We ran HSE on cubic Sc2O3 (Ia-3) and found that its calculated E$_g$^dir is 5.673 eV. As measured, it has a band gap of 6.0 eV (cubic).
We ran GGA-PBEsol on hexagonal EuGaPb (P6$_3$/mmc) and found that its cell volume per atom is 26.4 Å^3/atom.